Computed values

the protonolysis reaction Ga(C2H5)3(g) + CH3OH(g) → Ga(C2H5)2(CH3O)(g) + C2H6(g) was studied in transition-state theory with Eckart tunneling on ωB97M-V//ωB97X-D3(BJ) (remark: this method missed its lab check on rates), where its log10 of the high-pressure-limit rate constant (cm³ molecule⁻¹ s⁻¹) at 100 °C equals -18.9, its log10 of the high-pressure-limit rate constant (cm³ molecule⁻¹ s⁻¹) at 200 °C equals -18.1, its log10 of the high-pressure-limit rate constant (cm³ molecule⁻¹ s⁻¹) at 300 °C equals -17.4 and its log10 of the high-pressure-limit rate constant (cm³ molecule⁻¹ s⁻¹) at 400 °C equals -17.0.
the addition reaction MoO2Br2 + H2 → MoH(O)(OH)Br2 in the gas phase was studied in transition-state theory with Eckart tunneling on PW6B95-D3(BJ)//ωB97X-D3(BJ) (remark: not checked against measurements; may be far slower at low pressure), where its log10 of the high-pressure-limit rate constant (cm³ molecule⁻¹ s⁻¹) at 100 °C equals -35.4, its log10 of the high-pressure-limit rate constant (cm³ molecule⁻¹ s⁻¹) at 200 °C equals -30.8, its log10 of the high-pressure-limit rate constant (cm³ molecule⁻¹ s⁻¹) at 300 °C equals -27.6 and its log10 of the high-pressure-limit rate constant (cm³ molecule⁻¹ s⁻¹) at 400 °C equals -25.2.
Within transition-state theory with Eckart tunneling on CCSD(T)//ωB97X-D3(BJ), the formation of MoH(CH3)(CO)5 from Mo(CO)5 and CH4 by gas-phase oxidative addition (remark: the same calculation in ωB97M-V missed its lab check on rates; may be far slower at low pressure; its basis overbinds saddles with such heavy atoms, so the barrier is probably too low) is found to have a log10 of the high-pressure-limit rate constant (cm³ molecule⁻¹ s⁻¹) at 100 °C of -25.3, a log10 of the high-pressure-limit rate constant (cm³ molecule⁻¹ s⁻¹) at 200 °C of -22.5, a log10 of the high-pressure-limit rate constant (cm³ molecule⁻¹ s⁻¹) at 300 °C of -20.6 and a log10 of the high-pressure-limit rate constant (cm³ molecule⁻¹ s⁻¹) at 400 °C of -19.3.
SiH2I2 + SiH4 → SiH3SiH2I + HI (silylation, gas phase) was studied in transition-state theory with Eckart tunneling on ωB97M-V//ωB97X-D3(BJ) (remark: not checked against measurements), where its log10 of the high-pressure-limit rate constant (cm³ molecule⁻¹ s⁻¹) at 100 °C equals -42.0, its log10 of the high-pressure-limit rate constant (cm³ molecule⁻¹ s⁻¹) at 200 °C equals -35.8, its log10 of the high-pressure-limit rate constant (cm³ molecule⁻¹ s⁻¹) at 300 °C equals -31.7 and its log10 of the high-pressure-limit rate constant (cm³ molecule⁻¹ s⁻¹) at 400 °C equals -28.7.